Calculated properties

formula	symmetry	system	method	remark	result
V8MoCr2	C2/m	-	r2SCAN with spin–orbit coupling	-	Cr orbital moment for magnetization along the b axis -0.010 μB; μ_orb of Cr (spins ∥ [0.49 0 1]) -0.011 μB
LaCuSn	No. 194	hole-type charge carriers	HSE06 with spin–orbit coupling	-	thermoelectric power (TEP) at 300 K with doping of 1e+21 per cubic centimetre 3 μV K⁻¹
BaSr₃Ag₂	No. 12	-	DFT (r2SCAN)	-	magnetization M 0.04 μB per atom
Cd₂Sn₂Sb₃As	No. 5	-	GW (G0W0 from HSE06)	-	theoretical electronic band gap 0.16 eV
ScCo5Al4	P4/mmm	-	r2SCAN with spin–orbit coupling	-	magnetocrystalline anisotropy energy per unit volume 0.19 MJ/m³; magnetic anisotropy ΔE 0.030 meV per magnetic atom
ZnIr₂S₄	No. 227	193Ir Mössbauer spectrum	DFT (r2SCAN)	-	electric quadrupole splitting at the iridium nucleus -2.04 mm/s; principal EFG component Vzz at the Ir site -13.2 ×10²¹ V/m²; asymmetry parameter η of the Ir EFG tensor 0.00
TiN(001) bonded to LiGaO₂(100) (β-NaFeO2 structure)	-	-	r2SCAN+rVV10	this method failed its lab check	work of separation W_sep 1.08 J/m²; min(W_sep, 2γ_metal) 1.08 J/m²; Young–Dupré contact angle 116 degrees
Ba₂Ti₄O₉F₂	No. 12	La substitutional on Ba, defect formation energy minimized over growth conditions	r2SCAN with HSE06 band edges	further charges may be stable	defect formation energy at mid-gap -1.33 eV
K₂PdC₂	No. 164	temperature: 300 K	DFT (r2SCAN)	-	lattice thermal conductivity 7.5 W/(m·K); lattice contribution to thermal conductivity in the isotopically pure limit 7.6 W/(m·K); lattice thermal conductivity at a crystallite size of 100 nm 6.0 W/(m·K); thermal diffusivity of the lattice 5.1 mm²/s; Cv-weighted anharmonic phonon linewidth as % of frequency 2.6
GeBi₂Te₄/WSe₂ bilayer	-	-	r2SCAN+rVV10	-	interlayer dipole step 0.017 eV
Y₂(CO₃)₃	No. 199	native O interstitial	r2SCAN with HSE06 band edges	-	E(0/-) - E_VBM 3.85 eV; E_CBM - E(0/-) 3.88 eV
SrGaTaO₅	No. 15	antisite Ta on the Ga sublattice, defect formation energy minimized over growth conditions	r2SCAN with HSE06 band edges	further charges may be stable	defect formation energy at mid-gap -0.86 eV
EuGd₂BeO₅	No. 14	-	r2SCAN+U	-	Weiss temperature θW 17 K
IrSnP	No. 14	193Ir Mössbauer spectrum	DFT (r2SCAN)	-	electric quadrupole splitting at the iridium nucleus -0.55 mm/s; principal EFG component Vzz at the Ir site -3.32 ×10²¹ V/m²; asymmetry parameter η of the Ir EFG tensor 0.69
Nb₂AuSn	No. 139	-	DFT (r2SCAN)	-	Au NQCC (absolute value) 302 MHz; highest zero-field quadrupole resonance frequency of the Au nuclei 151 MHz
YInO3/LaSc0.5Lu0.5O3 on KNbO3(001)	-	-	a dielectric-dependent hybrid with spin–orbit coupling	the hole barrier from the first layer into the second missed its lab check	valence band lineup (YInO₃ measured from LaSc₀.₅Lu₀.₅O₃) -0.031 eV